| compound | system | theory | remark | log10 of the uptake rate on oxidised TiN over that on SiO2 (150 °C) | log10 of the uptake rate on oxidised TiN over that on SiO2 (250 °C) | log10 of the uptake rate on oxidised TiN over that on SiO2 (350 °C) |
|---|---|---|---|---|---|---|
| TiN(111) having a complete layer of O at the next N positions with H on one O in three, as against amorphous SiO2 with 4.1 OH/nm² | initial uptake of bis(cyclopentadienyl)ruthenium with no inhibitor, precursor gas at 10 Pa | transition-state theory on rev-vdW-DF2//r2SCAN+rVV10 (no better than guessing on published processes) | this method missed its lab check on sticking probabilities; first steps on ideal surfaces, not a film's selectivity; one patch of a glass that a learned potential made; the slab has a lower form; this approach missed its lab check on selectivity; uptake on oxidised TiN may be too low | -4.4 | -4.4 | -4.3 |